DFT results

Q: What does DD-PBE0 on HSE06 geometries give for vanadium at an interstitial site in diamond cubic Si (charge +1, spin 2, about D2d symmetry, nucleus: Si with 4 Si at 2.35 to 2.36 Å, 6.1 Å from the atom with the most spin, mean of 8 alike) (remark: the ground state is unsure)?
A: The local spin population from Voronoi analysis is 0.008 electrons.